| formula | symmetry | case | functional | remark | result |
|---|---|---|---|---|---|
| orthorhombic HfPd | Cmcm | Pt_{Pd}, 1 of 12 replaced | GGA-PBEsol | - | density of states within about 0.4 eV of the Fermi level 0.691 states/eV per atom |
| orthorhombic SrZnGa | Imm2 | Ar_{i}^0, periodic cell with 24 atoms | GGA-PBEsol | - | density of states within about 0.4 eV of the Fermi level 0.413 states/eV per atom |
| tetragonal Pt4GaSn | P4/mmm | Cd_{Ga}, 1 of 4 replaced | HSE | - | density of states within about 0.4 eV of the Fermi level 0.285 states/eV per atom |
| 6H-BaFeO3 | P6_3/mmc | - | r2SCAN+rVV10 | - | density of states within about 0.4 eV of the Fermi level 0.232 states/eV per atom; spin polarisation near the Fermi level -90.77 %; largest spin moment on one atom 3.768 μB |
| SrMgPt2Sn | I-4m2 | neutral Pt vacancy, 25-atom cell | optPBE-vdW | - | density of states within about 0.4 eV of the Fermi level 0.496 states/eV per atom |
| monoclinic Sc8Ni6InSn | P2/m | - | vdW-DF2 | - | density of states within about 0.4 eV of the Fermi level 0.737 states/eV per atom |
| CaCu2Sb2O4Se2 | P-1 | P substituting for Se, 1 in 8 | r2SCAN+D3(BJ) | - | density of states within about 0.4 eV of the Fermi level 0.322 states/eV per atom |
| La3Ni2Si3 | Cmcm | - | r2SCAN+rVV10 | - | density of states within about 0.4 eV of the Fermi level 0.624 states/eV per atom |
| Hf2RhNiCu2Al2 | P-4m2 | neutral Hf-on-Rh antisite, 32-atom cell | r²SCAN | - | density of states within about 0.4 eV of the Fermi level 0.548 states/eV per atom |
| FePt5 | C2/m | Al substituting for Pt (site 2 of 3), 1 in 40 | GGA-PBEsol | - | density of states within about 0.4 eV of the Fermi level 0.984 states/eV per atom; spin polarisation near the Fermi level 0.09 %; net spin moment of the cell 0.368 μB; largest spin moment on one atom 3.171 μB |
| orthorhombic Au2Cu3Zn3 | Pmmm | Cd_{Cu} (next to 4 Au, 4 Cu and 4 Zn), 1 of 12 replaced | GGA-PBEsol | doubtful | density of states within about 0.4 eV of the Fermi level 0.267 states/eV per atom |
| tetragonal Zr3Te2 | I4/mmm | - | HISS | - | density of states within about 0.4 eV of the Fermi level 0.382 states/eV per atom |
| tetragonal Sc4CNO2 | I4/mmm | Y_{Sc} (next to 1 C, 1 N and 4 O), 1 of 16 replaced | MS2 | - | density of states within about 0.4 eV of the Fermi level 0.192 states/eV per atom |
| orthorhombic Cu5AuSn2 | Amm2 | As_{Sn} (site 2 of 2), 12.5% As doping | r²SCAN | - | density of states within about 0.4 eV of the Fermi level 0.255 states/eV per atom |
| orthorhombic SrPdIn2Ga2 | Cmc2_1 | - | HSE | - | density of states within about 0.4 eV of the Fermi level 0.328 states/eV per atom; shear modulus (Hill average) 26.44 GPa; Young's modulus (Hill average) 68.28 GPa; highest zone-centre vibration of the computed cell 191.8 cm⁻¹; energy of mixing from SrPdIn4 and SrPdGa4 in the Cmcm structure 36.81 meV/atom; Poisson's ratio (Hill average) 0.291 |
| tetragonal Ge2C | I4_1/amd | - | GFN1-xTB (tight binding) | - | density of states within about 0.4 eV of the Fermi level 0.114 states/eV per atom |
| cubic Sc3GaN | Pm-3m | - | GGA-PBEsol | - | density of states within about 0.4 eV of the Fermi level 0.421 states/eV per atom |
| tetragonal Zr3Se2 | I4/mmm | C_{Se}, 10% C doping | HSE | - | density of states within about 0.4 eV of the Fermi level 0.345 states/eV per atom |
| tetragonal Mg2Au9Zn | P4/mmm | B_{i}^0, periodic cell with 24 atoms | BEEF-vdW | - | density of states within about 0.4 eV of the Fermi level 0.284 states/eV per atom |
| cubic PtIn2 | Fm-3m | Co_{Pt}, 1 of 8 replaced | HSEsol | - | density of states within about 0.4 eV of the Fermi level 0.362 states/eV per atom |
| orthorhombic Zr5FePt2 | Pbam | - | DFT-LDA | - | density of states within about 0.4 eV of the Fermi level 0.968 states/eV per atom |
| UFe2B6 | Immm | neutral Fe vacancy, 27-atom cell | r²SCAN | - | density of states within about 0.4 eV of the Fermi level 0.472 states/eV per atom; spin polarisation near the Fermi level 17.53 %; net spin moment of the cell 11.41 μB; largest spin moment on one atom 1.848 μB |
| LaCoBN | P4/nmm | - | HISS | - | density of states within about 0.4 eV of the Fermi level 0.073 states/eV per atom |
| trigonal Pd2TeSe6 | P-31m | Ni_{Pd}, 1 of 6 replaced | r2SCAN+SOC | - | density of states within about 0.4 eV of the Fermi level 0.482 states/eV per atom |